At the DFT (PBEsol) level, Rh (No. 225) (in shear on (110) along [1-10], other stresses relaxed) (remark: the same calculation in r2SCAN missed its lab check; in r2SCAN an instability sets in before the peak) shows an ideal shear strength (first peak of the true stress) of 20.7 GPa.

At the RPBE level, In (No. 139) (body-centred tetragonal structure, in shear on (011) along [100], other stresses relaxed) (remark: the same calculation in r2SCAN missed its lab check; in r2SCAN the structure is unstable, or nearly so, even before it's strained; so low a stress is rough, and there may be a later peak; the functionals may not fail in the same way; earlier instabilities weren't tested) shows an ideal shear strength (first peak of the true stress) of 0.46 GPa.

At the DFT (r2SCAN) level, a periodically ordered alloy containing 1 P_As per 8 As lattice sites in As1 Ga1 (No. 216) (neutral Ga8As7P cell of symmetry F-43m, in shear on (111) along [11-2], other stresses relaxed) (remark: not checked against measurements; earlier instabilities weren't tested) shows an ideal shear strength (first peak of the true stress) of 6.52 GPa, an engineering shear strain at the peak stress of 38.5 % and a change in the ideal shear strength from the pure host's of 2.5 %.

At the DFT (r2SCAN) level, WC (P-6m2) (WC-type structure, in shear on (11-20) along [0001], other stresses relaxed) (remark: this method missed its lab check) shows an ideal shear strength (first peak of the true stress) of 42.4 GPa and a ratio of the ideal strength to the shear modulus of 0.133.

At the RPBE level, Rh2 Si1 (No. 62) (Co2Si-type structure, axes b < a < c, in shear on (010) along [100], other stresses relaxed) (remark: the same calculation in r2SCAN missed its lab check) shows an ideal shear strength (first peak of the true stress) of 12.0 GPa.

At the DFT (r2SCAN) level, Cd1 S1 (No. 216) (in shear on (111) along [11-2], other stresses relaxed) (remark: this method missed its lab check; another distortion may set in much earlier) shows an ideal shear strength (first peak of the true stress) of 2.15 GPa and a ratio of the ideal strength to the shear modulus of 0.181.

According to DFT (PBEsol), Ir1 Si1 (No. 62) (MnP-type structure, axes b < a < c, in shear on (001) along [010], other stresses relaxed) (remark: the same calculation in r2SCAN missed its lab check) has an ideal shear strength (first peak of the true stress) of 13.1 GPa.

According to HSE06 on r2SCAN geometries, CrSi2 (P6222) (C40 structure, in shear on (11-21) along [1-100], other stresses relaxed) (remark: the same calculation in r2SCAN missed its lab check) has an ideal shear strength (estimated at r2SCAN's peak strain) of 26.8 GPa.

At the HSE06 on r2SCAN geometries level, Be1 Te1 (No. 216) (in shear on (111) along [11-2], other stresses relaxed) (remark: the same calculation in r2SCAN missed its lab check; another distortion may set in much earlier) shows an ideal shear strength (estimated at r2SCAN's peak strain) of 7.21 GPa.

At the HSE06 on r2SCAN geometries level, GeTe (R3m) (polar rhombohedral structure, in shear on (11-20) along [-1101], other stresses relaxed) (remark: the same calculation in r2SCAN missed its lab check; a rough estimate, from a coarse k-mesh; the structure may change to another form before the highest stress) shows an ideal shear strength (estimated at r2SCAN's peak strain) of 2.98 GPa.

At the DFT (r2SCAN) level, ZnS (F-43m) (in shear on (111) along [11-2], other stresses relaxed) (remark: this method missed its lab check; another distortion may set in much earlier) shows an ideal shear strength (first peak of the true stress) of 6.09 GPa and a ratio of the ideal strength to the shear modulus of 0.226.

At the DFT (PBEsol) level, Cd1 Se1 (No. 186) (wurtzite structure, in shear on (0001) along [1-100], other stresses relaxed) (remark: the same calculation in r2SCAN missed its lab check) shows an ideal shear strength (first peak of the true stress) of 2.13 GPa.

According to DFT (r2SCAN), Al3 Pd2 (No. 164) (D513 structure, in shear on (11-20) along [0001], other stresses relaxed) (remark: this method missed its lab check; the indices depend on the axes' setting, which may be turned 180° about c from the usual one) has an ideal shear strength (first peak of the true stress) of 9.44 GPa and a ratio of the ideal strength to the shear modulus of 0.129.

At the DFT (PBEsol) level, F2 Mg1 (No. 136) (rutile-type structure, in shear on (110) along [001], other stresses relaxed) (remark: the same calculation in r2SCAN missed its lab check) shows an ideal shear strength (first peak of the true stress) of 9.82 GPa.

According to HSE06 on r2SCAN geometries, a periodically ordered alloy containing 1 Te_Si per 16 Si lattice sites in Si (No. 227) (neutral Si15Te cell of symmetry R3m, in shear on (111) along [11-2], other stresses relaxed) (remark: not checked against measurements; a rough estimate, from a coarse k-mesh; another distortion may set in much earlier; the structure may change to another form before the highest stress; the cell distorts with no load, and only one orientation of that was followed; a metastable form, as the cell has a lower one with no load; earlier instabilities weren't tested) has an ideal shear strength (estimated at r2SCAN's peak strain) of 7.84 GPa.

At the DFT (r2SCAN) level, N1 Zr1 (No. 225) (in shear on (111) along [1-10], other stresses relaxed) (remark: this method missed its lab check) shows an ideal shear strength (first peak of the true stress) of 29.2 GPa and a ratio of the ideal strength to the shear modulus of 0.170.